Computed values

Within r²SCAN, TiPt$_2$Al (P4/mmm, no. 123) is found to have a density of electronic states g(E) within roughly 0.4 eV on either side of the Fermi level of 0.683 states/eV per atom.

A two-dimensional (2D) nanosheet of ZrS$_2$I$_2$ (C2/m, no. 12) (4-layer) was studied in HSE06+D3, where its ionization energy equals 6.62 eV.